DFT results

Within PBEsol ΔSCF on r2SCAN+rVV10 geometries, a surface O atom (bonded to 2 Ga; accepting an H bond from N; 1.8 Å below the adsorbate-free surface's top heavy atom; one of 2 alike) beside reacted Hf(NMe2)4 (turned into C8H26HfN4 (with H2 from the slab, on O)) on hydroxylated β-Ga2O3(010), with 5.8 terminal OH and 5.8 bridging OH per nm² (coverage 0.73 per nm²) (remark: its lab check passed, but had no case like this; other products may be lower) is found to have an O 1s core ionization energy (relative to the vacuum level of the surface with no adsorbate, calibrated using one experimental peak) of 534.74 eV and a binding energy offset of the oxygen 1s photoemission peak from the substrate's own peak of -1.04 eV. Within HSE06 ΔSCF on r2SCAN+rVV10 geometries, a surface O atom (bonded to Sn, and to Sn of the adsorbate; accepting an H bond from O; level with the adsorbate-free surface's top heavy atom) beside the adsorbed product of the step (O)2Sn(NMe2)2* + H2O → (O)2Sn(NMe2)(OH)* + HNMe2 (earlier: Sn(NMe2)4 binds at O-H and loses NMe2 as HNMe2, then the grafted group loses NMe2 as HNMe2 to another O-H) on hydroxylated rutile SnO2(110) (OH_t 4.7 nm⁻², OH_br 4.7 nm⁻²) (surface concentration Γ = 0.78 nm⁻²) (remark: its lab check passed, but had no case like this; one NMe2 had taken a further hydrogen beforehand, which the equation doesn't show; the product may have lower forms) is found to have an O 1s core ionization energy (relative to the vacuum level of the surface with no adsorbate, calibrated using one experimental peak) of 535.34 eV and a binding energy offset of the oxygen 1s photoemission peak from the substrate's own peak of -0.69 eV. A surface O atom (bonded to Al, and to Si of the adsorbate; level with the adsorbate-free surface's top heavy atom) beside the adsorbed product of the step O-H* + Si2Cl6 → O-Si(SiCl3)Cl2* + HCl (SiCl3 = trichlorosilyl) on amorphous Al2O3 bearing 7.2 OH groups per square nanometer (surface concentration Γ = 0.90 nm⁻²) was studied in r2SCAN ΔSCF on r2SCAN+rVV10 geometries (remark: its lab check passed, but had no case like this; one small patch, and a learned potential made the glass; the surface is metastable, as it has a lower form; the product may have lower forms), where its O 1s core ionization energy (relative to the vacuum level of the surface with no adsorbate, calibrated using one experimental peak) equals 536.20 eV, its binding energy offset of the oxygen 1s photoemission peak from the substrate's own peak equals 0.16 eV, its ΔBE_initial(O 1s) vs. substrate peak equals 0.02 eV and its final-state contribution to the O 1s core-level shift relative to the substrate peak equals 0.14 eV. An O atom (bonded to C and Hf, and to Ru of the surface) of intact adsorbed Hf(MeCp)2Me(OMe) on bare Ru(0001) (coverage 0.63 per nm²) was studied in PBEsol ΔSCF on r2SCAN+rVV10 geometries (remark: its lab check passed, but had no case like this; partly dissociated, with a bond stretched by over 18%; at best metastable, as a reacted form is lower), where its binding energy of the O 1s photoemission line (zero at the Fermi level, calibrated using one measured line) equals 531.86 eV. Within r2SCAN ΔSCF on r2SCAN+rVV10 geometries, an O atom (in C3H7O; bonded to C, and to Si of the surface) of reacted iPrOH (split into C3H7O (on Si) and H (on N)) on β-Si3N4 (0001) surface without adsorbates (surface concentration Γ = 0.67 nm⁻²) (remark: its lab check passed, but had no case like this; the surface is metastable, as it has a lower form; other products may be lower) is found to have an O 1s core ionization energy (relative to the vacuum level of the surface with no adsorbate, calibrated using one experimental peak) of 536.97 eV. An O atom (in C3H9O4Si; bonded to C and Si; accepting an H bond from O) of the adsorbed product of the step O-SiHMe(OEt)* + O3 → O-SiH(OEt)(OOOMe)* (earlier: SiHMe(OEt)2 binds at O-H and loses OEt as EtOH) on α-cristobalite SiO2(101) with 4.9 single silanols per nm² (coverage 0.61 per nm²) was studied in r2SCAN ΔSCF on r2SCAN+rVV10 geometries (remark: its lab check passed, but had no case like this; the product may have lower forms), where its O 1s core ionization energy (relative to the vacuum level of the surface with no adsorbate, calibrated using one experimental peak) equals 538.15 eV, its binding energy offset of the oxygen 1s photoemission peak from the substrate's own peak equals 0.17 eV, its ΔBE_initial(O 1s) vs. substrate peak equals 0.28 eV and its final-state contribution to the O 1s core-level shift relative to the substrate peak equals -0.11 eV. Within PBEsol ΔSCF on r2SCAN+rVV10 geometries, an O atom (in C5H7CuO2; bonded to C and Cu; one of 2 alike) of the adsorbed product of the step Si-H* + Cu(acac)2 → Si-Cu(acac)* + Hacac on Si(100)-(2×1), with one H on each dimer atom (coverage 0.85 per nm²) (remark: its lab check passed, but had no case like this; the product may have lower forms) is found to have an O 1s core ionization energy (relative to the vacuum level of the surface with no adsorbate, calibrated using one experimental peak) of 535.87 eV. A surface O atom (bonded to H and 3 La, and to Hf of the adsorbate; donating an H bond to O; 0.1 Å below the adsorbate-free surface's top heavy atom) beside the adsorbed product of the step O-Hf(NMe2)3* + H2O → O-Hf(NMe2)2(OH)* + HNMe2 (earlier: Hf(NMe2)4 binds at O-H and loses NMe2 as HNMe2) on hydroxylated hexagonal La2O3(0001) surface at a coverage of 10.0 OH nm⁻² (surface concentration Γ = 0.83 nm⁻²) was studied in PBEsol ΔSCF on r2SCAN+rVV10 geometries (remark: its lab check passed, but had no case like this; one of several forms of this termination; the surface is metastable, as it has a lower form; the product may have lower forms; a little less sure, as it converged slowly), where its O 1s core ionization energy (relative to the vacuum level of the surface with no adsorbate, calibrated using one experimental peak) equals 534.23 eV. Within HSE06 ΔSCF on r2SCAN+rVV10 geometries, a surface O atom (bonded to 2 Zr, and to Ga of the adsorbate; level with the adsorbate-free surface's top heavy atom) beside intact adsorbed GaEt3 on clean monoclinic ZrO2(-111) slab (surface concentration Γ = 0.75 nm⁻²) (remark: its lab check passed, but had no case like this) is found to have an O 1s core ionization energy (relative to the vacuum level of the surface with no adsorbate, calibrated using one experimental peak) of 534.65 eV and a binding energy offset of the oxygen 1s photoemission peak from the substrate's own peak of -0.53 eV. Within HSE06 ΔSCF on r2SCAN+rVV10 geometries, an O atom (bonded to C, and to Hf of the surface; one of 2 alike) of intact adsorbed Cr(CO)6 on OH-terminated m-HfO2(-111) (terminal OH: 2.3 nm⁻², bridging OH: 2.3 nm⁻²) (surface concentration Γ = 0.76 nm⁻²) (remark: its lab check passed, but had no case like this; a bond of the surface opens) is found to have an O 1s core ionization energy (relative to the vacuum level of the surface with no adsorbate, calibrated using one experimental peak) of 538.18 eV and a binding energy offset of the oxygen 1s photoemission peak from the substrate's own peak of 2.98 eV. Within RPBE ΔSCF on r2SCAN+rVV10 geometries, an O atom (bonded to H and Si, and to Rh of the surface) of intact adsorbed SiMe3(OH) on adsorbate-free Rh (111) facet (surface concentration Γ = 1.01 nm⁻²) (remark: its lab check passed, but had no case like this) is found to have a binding energy of the O 1s photoemission line (zero at the Fermi level, calibrated using one measured line) of 532.23 eV. An O atom (bonded to C, and to Ir of the surface) of intact adsorbed Co(CO)3(NO) on (2×2)-O_fcc/Ir(111) at θ_O = 0.25 (surface concentration Γ = 0.98 nm⁻²) was studied in RPBE ΔSCF on r2SCAN+rVV10 geometries (remark: its lab check passed, but had no case like this; partly dissociated, with a bond stretched by over 18%; at best metastable, as a reacted form is lower), where its binding energy of the O 1s photoemission line (zero at the Fermi level, calibrated using one measured line) equals 530.68 eV. Within LAK ΔSCF on r2SCAN geometries, an O atom (bonded to 1 Mg at 2.09 Å, 2 Zr at 2.12 to 2.22 Å and 1 Hf at 2.12 Å; bonded to the added Mg; 3.8 Å into the orthorhombic Hf0.5Zr0.5O2 from the electrode's outer plane that the polarization points towards) at Mg on Hf's site (3.0 Å into the orthorhombic Hf0.5Zr0.5O2 from the electrode's outer plane that the polarization points towards) in a stack of TiN(111)/Hf0.5Zr0.5O2 (orthorhombic)/TiN(111) + 5.6 O/nm² (remark: atoms' shifts narrowly missed their lab check; one small model of the interface; the oxide has a head-to-head domain wall; the oxide's binding energies are probably too high) is found to have an O 1s CEBE (zero at E_F, scale calibrated to one measured line) of 531.68 eV. A surface O atom (bonded to 3 Zn, and to In of the adsorbate; 0.1 Å below the adsorbate-free surface's top heavy atom) beside the adsorbed product of the step O-H* + InEt3 → O-InEt2* + C2H6 on hydroxylated wurtzite ZnO(0001), with 5.6 bridging OH per nm² (coverage 0.92 per nm²) was studied in HSE06 ΔSCF on r2SCAN+rVV10 geometries (remark: its lab check passed, but had no case like this; the slab has an unscreened polarization field; the slab's own field lowers the top's lines by roughly 0.2 eV against the substrate's; the product may have lower forms), where its O 1s core ionization energy (relative to the vacuum level of the surface with no adsorbate, calibrated using one experimental peak) equals 532.26 eV and its binding energy offset of the oxygen 1s photoemission peak from the substrate's own peak equals -0.85 eV. Within r2SCAN ΔSCF on r2SCAN+rVV10 geometries, a surface O atom (bonded to 3 W, and to Mo of the adsorbate; 0.1 Å above the adsorbate-free surface's top heavy atom) beside the adsorbed product of the step MoO2Cl2 → MoO2Cl* + Cl* on O-covered W(110) (0.50 ML, threefold sites, 2×1) (surface concentration Γ = 0.88 nm⁻²) (remark: its lab check passed, but had no case like this; the product may have lower forms) is found to have a binding energy of the O 1s photoemission line (zero at the Fermi level, calibrated using one measured line) of 531.00 eV. An O atom (in CHO2; bonded to C, and to In of the surface; one of 2 alike) of reacted HCOOH (split into CHO2 (on In) and H (on O)) on In2O3(111) (bixbyite, clean surface) (surface concentration Γ = 0.56 nm⁻²) was studied in r2SCAN ΔSCF on r2SCAN+rVV10 geometries (remark: other products may be lower), where its O 1s core ionization energy (relative to the vacuum level of the surface with no adsorbate, calibrated using one experimental peak) equals 537.31 eV, its binding energy offset of the oxygen 1s photoemission peak from the substrate's own peak equals 2.37 eV, its ΔBE_initial(O 1s) vs. substrate peak equals 0.82 eV and its final-state contribution to the O 1s core-level shift relative to the substrate peak equals 1.55 eV. A surface O atom (bonded to Ga, and to Si of the adsorbate; level with the adsorbate-free surface's top heavy atom) beside the adsorbed product of the step O-H* + Si2Cl6 → O-Si(SiCl3)Cl2* + HCl (SiCl3 = trichlorosilyl) on GaAs(110) with one OH on each surface Ga atom and one H on each surface As atom (surface concentration Γ = 0.74 nm⁻²) was studied in PBEsol ΔSCF on r2SCAN+rVV10 geometries (remark: its lab check passed, but had no case like this; the surface is metastable, as it has a lower form; the product may have lower forms), where its O 1s core ionization energy (relative to the vacuum level of the surface with no adsorbate, calibrated using one experimental peak) equals 535.92 eV. An O atom (bonded to O, and to Ga of the surface) of intact adsorbed O2 on clean GaN(10-10) surface (surface concentration Γ = 1.01 nm⁻²) was studied in PBEsol ΔSCF on r2SCAN+rVV10 geometries (remark: its lab check passed, but had no case like this; less sure, as electrons probably drifted into a level that the hole pulls down), where its O 1s core ionization energy (relative to the vacuum level of the surface with no adsorbate, calibrated using one experimental peak) equals 536.06 eV. An O atom (bonded to S and Zn of the surface) of reacted O3 (split into HO2 (with H from the slab, on S) and HOS (with SH from the slab, on Zn)) on zinc-blende ZnS(110) with mixed molecular and dissociated H2S, one per top Zn, one third as SH and H (surface concentration Γ = 0.82 nm⁻²) was studied in r2SCAN ΔSCF on r2SCAN+rVV10 geometries (remark: its lab check passed, but had no case like this; the surface is metastable, as it has a lower form; other products may be lower), where its O 1s core ionization energy (relative to the vacuum level of the surface with no adsorbate, calibrated using one experimental peak) equals 537.59 eV. A surface O atom (bonded to H and 2 Ti; level with the adsorbate-free surface's top heavy atom) beside reacted hexafluoroacetylacetone (enol) (split into C5HF6O2 (on Ti) and H (on O)) on bare r-TiO2(110) (rutile phase) (surface concentration Γ = 0.87 nm⁻²) was studied in r2SCAN ΔSCF on r2SCAN+rVV10 geometries (remark: its lab check passed, but had no case like this; other products may be lower), where its O 1s core ionization energy (relative to the vacuum level of the surface with no adsorbate, calibrated using one experimental peak) equals 537.29 eV, its binding energy offset of the oxygen 1s photoemission peak from the substrate's own peak equals 1.23 eV, its ΔBE_initial(O 1s) vs. substrate peak equals -0.01 eV and its final-state contribution to the O 1s core-level shift relative to the substrate peak equals 1.24 eV. Within r2SCAN ΔSCF, an O atom (bonded to 1 Ti at 1.92 Å, 1 Mo at 2.01 Å and 1 Hf at 2.05 Å; bonded to the added Ti; 1.9 Å into the monoclinic HfO2(010) from the electrode's outer plane) at Ti on Hf's site (3.2 Å into the monoclinic HfO2(010) from the electrode's outer plane) in a stack of metal-insulator-metal stack (monoclinic HfO2(010), Mo(110) electrodes, O excess of 5.6 atoms/nm²) (remark: atoms' shifts narrowly missed their lab check; one small model of the interface; the oxide's binding energies are probably too high) is found to have an O 1s CEBE (zero at E_F, scale calibrated to one measured line) of 530.06 eV. Within HSE06 ΔSCF on r2SCAN+rVV10 geometries, a surface O atom (bonded to 2 H and Al; donating an H bond to Cl, donating an H bond to O; level with the adsorbate-free surface's top heavy atom) beside intact adsorbed AlCl3 on AlN(10-10), with one OH on each top Al and one H on each top N (coverage 1.08 per nm²) (remark: its lab check passed, but had no case like this; the surface is metastable, as it has a lower form; a bond of the surface opens) is found to have an O 1s core ionization energy (relative to the vacuum level of the surface with no adsorbate, calibrated using one experimental peak) of 538.78 eV. An O atom (in C2H5O; bonded to C, and to 3 Ta of the surface) of reacted EtOH (split into C2H5O (on Ta) and H (on Ta)) on bare θ-TaN(0001), ending in Ta (surface concentration Γ = 1.12 nm⁻²) was studied in RPBE ΔSCF on r2SCAN+rVV10 geometries (remark: its lab check passed, but had no case like this; the surface is metastable, as it has a lower form; other products may be lower), where its binding energy of the O 1s photoemission line (zero at the Fermi level, calibrated using one measured line) equals 532.55 eV. Within r2SCAN ΔSCF, an O atom (bonded to 4 Hf at 2.08 to 2.30 Å; 3.8 Å from the defect's centre; 4.1 Å into the monoclinic HfO2(010) from the electrode's outer plane) at interstitial N (1.2 Å outside the electrode's outer plane) in a stack of monoclinic HfO2(010) between Pt(111) electrodes (remark: atoms' shifts narrowly missed their lab check; one small model of the interface; the oxide's binding energies are probably too high) is found to have an O 1s CEBE (zero at E_F, scale calibrated to one measured line) of 530.40 eV. Within r2SCAN ΔSCF on r2SCAN+rVV10 geometries, an O atom (in CH3O3S, which has no bond to the surface; bonded to S; accepting an H bond from N, accepting an H bond from O; one of 3 alike) of reacted MeSO3H (split into CH3O3S (with no bond to the surface) and H (on N)) on NH2-, OH- and NH-terminated amorphous Si2N2O (1.7, 3.4 and 3.4 per nm², respectively) (surface concentration Γ = 0.85 nm⁻²) (remark: its lab check passed, but had no case like this; one small patch, and a learned potential made the glass; the surface is metastable, as it has a lower form; other products may be lower) is found to have an O 1s core ionization energy (relative to the vacuum level of the surface with no adsorbate, calibrated using one experimental peak) of 536.19 eV, a binding energy offset of the oxygen 1s photoemission peak from the substrate's own peak of -0.16 eV, a ΔBE_initial(O 1s) vs. substrate peak of -0.59 eV and a final-state contribution to the O 1s core-level shift relative to the substrate peak of 0.43 eV.